DFT results

[GGA-PBEsol] isolated Cu adatom at an Ni-alloyed B-type step edge on Cu(111) (Ni in alternate edge sites) (remark: the added element's arrangement is assumed): energy at the lower step edge relative to the terrace = -0.781 eV
[RPBE] single Ir adatom at an A-type step on Ir(111): energy at the lower step edge relative to the terrace = -1.428 eV